Computed values

GGA-PBE run on LN (space group C2/m, no. 12), biaxially strained by -0.75% in the (010) plane finished: hole effective mass (harmonic mean over directions) = 1.577 m_e, strain energy per atom = 0.601 meV per atom, mean in-plane stress σ∥ (positive = tensile) = -0.856 GPa